{"formula": "orthorhombic CsHg₂GaTe₄(001) surface", "sg": "I222", "case": "t_film = 4.7 Å", "xc": "HSEsol", "theoretical VBM–CBM gap [eV]": 2.79}
{"formula": "monoclinic bismuth tantalate", "sg": "Cm", "xc": "SCAN", "theoretical VBM–CBM gap [eV]": 3.23, "experiment": "BiTaO4 (phase not stated): band gap = 2.6 eV"}
{"formula": "CsHg2GaSe4", "sg": "I222", "case": "(100) surface, 13.3 Å film", "xc": "r2SCAN", "theoretical VBM–CBM gap [eV]": 2.10}
{"formula": "monoclinic Ag₂CdSiS₃Se(010) surface", "sg": "Cm", "case": "t_film = 15.7 Å", "xc": "PBEsol", "theoretical VBM–CBM gap [eV]": 1.29}
{"formula": "orthorhombic Cu₂CdSiTe₄", "sg": "Aem2", "xc": "HSE06", "theoretical VBM–CBM gap [eV]": 0.00}
{"formula": "tetragonal SrZrPd₂(110) surface", "sg": "P4/mmm", "case": "t_film = 9.6 Å", "xc": "mBEEF", "theoretical VBM–CBM gap [eV]": 0.00}
{"formula": "monoclinic CaLaCuTe₃(010) surface", "sg": "P2₁/m", "case": "t_film = 4.3 Å", "xc": "HSE06", "theoretical VBM–CBM gap [eV]": 2.59}
{"formula": "rhombohedral Ga₄Al₂PAs₅", "sg": "R3", "xc": "HSE06", "theoretical VBM–CBM gap [eV]": 1.65}
{"formula": "tetragonal BaRhPtIn₂", "sg": "P4/nmm", "xc": "HSE06", "theoretical VBM–CBM gap [eV]": 0.00}
{"formula": "monoclinic ordered MgGeSb₁.₅As₀.₅", "sg": "C2", "xc": "LC-ωPBE", "theoretical VBM–CBM gap [eV]": 5.10}
{"formula": "tetragonal Fe₄Pt(110) surface", "sg": "I4/m", "case": "t_film = 13.8 Å", "xc": "HISS", "theoretical VBM–CBM gap [eV]": 0.00}
{"formula": "Cs2AlH4F", "sg": "P4/mmm", "xc": "HSE06", "theoretical VBM–CBM gap [eV]": 2.80}
{"formula": "monoclinic ordered Sn₀.₁Ge₀.₁Si₀.₈", "sg": "Cm", "xc": "evGW0@r2SCAN", "theoretical VBM–CBM gap [eV]": 0.84}
{"formula": "trigonal Ta₃W₂Mo(11-20) surface", "sg": "P3m1", "case": "t_film = 9.1 Å", "xc": "r2SCAN+SOC", "theoretical VBM–CBM gap [eV]": 0.00}
{"formula": "monoclinic Sn₃Bi₆Sb₂As", "sg": "C2/m", "xc": "r2SCAN", "theoretical VBM–CBM gap [eV]": 0.00}
{"formula": "rhombohedral Rb₅CuBiSb", "sg": "R3m", "xc": "r2SCAN0", "theoretical VBM–CBM gap [eV]": 1.83}
{"formula": "tetragonal IrRh₂(001) surface", "sg": "I4₁/amd", "case": "t_film = 22.8 Å", "xc": "PBEsol", "theoretical VBM–CBM gap [eV]": 0.00}
{"formula": "orthorhombic Ba₅SrTiO₈", "sg": "Immm", "xc": "HSEsol", "theoretical VBM–CBM gap [eV]": 3.41}
{"formula": "orthorhombic MoRh₂Co", "sg": "Pmm2", "xc": "HSE06", "theoretical VBM–CBM gap [eV]": 0.00}
{"formula": "tetragonal Ca₂Au₂Zn", "sg": "P4/mbm", "xc": "r2SCAN", "theoretical VBM–CBM gap [eV]": 0.00}
{"formula": "tetragonal ordered Hf₀.₇₅Zr₀.₂₅Fe(110) surface", "sg": "P4/mmm", "case": "t_film = 11.0 Å", "xc": "HSE06", "theoretical VBM–CBM gap [eV]": 0.00}
{"formula": "orthorhombic Ti₂Pt₃(010) surface", "sg": "Cmcm", "case": "t_film = 7.1 Å", "xc": "HSE06", "theoretical VBM–CBM gap [eV]": 0.00}
{"formula": "orthorhombic HfNb₃CN₂(100) surface", "sg": "Imm2", "case": "t_film = 11.0 Å", "xc": "N12", "theoretical VBM–CBM gap [eV]": 0.00}
{"formula": "pyrite-type magnesium ditelluride(110) surface", "sg": "Pa-3", "case": "t_film = 12.4 Å", "xc": "HSE06@PBE", "theoretical VBM–CBM gap [eV]": 1.68}
{"formula": "Ca2RuZn6", "sg": "P-3m1", "case": "(0001) surface, 11.6 Å film", "xc": "SG4", "theoretical VBM–CBM gap [eV]": 0.00}
{"formula": "LaScRhSi2", "sg": "I-4m2", "case": "(100) surface, 8.3 Å film", "xc": "PBEsol", "theoretical VBM–CBM gap [eV]": 0.00}
{"formula": "tetragonal CaYS₂(110) surface", "sg": "P4/mmm", "case": "t_film = 11.0 Å", "xc": "HSE06", "theoretical VBM–CBM gap [eV]": 0.00}
{"formula": "tetragonal Ag₂AuVTe₄", "sg": "P-42m", "xc": "HSE06", "theoretical VBM–CBM gap [eV]": 1.12}
{"formula": "orthorhombic ordered In₀.₅Sc₀.₅N(010) surface", "sg": "Pmc2₁", "case": "t_film = 6.1 Å", "xc": "PBEsol", "theoretical VBM–CBM gap [eV]": 1.23}
{"formula": "Ge5Si", "sg": "P21/m", "xc": "HISS", "theoretical VBM–CBM gap [eV]": 1.14}
{"formula": "MgLaPd₂Ge₂", "case": "(10-10) slab, approximately 8 Å thick, indexed in the unit cell of the ordered structure", "xc": "HISS+SOC", "theoretical VBM–CBM gap [eV]": 0.00}
{"formula": "AlB2", "case": "(10-11) film, about 10 Å thick", "xc": "HSE06", "theoretical VBM–CBM gap [eV]": 0.00}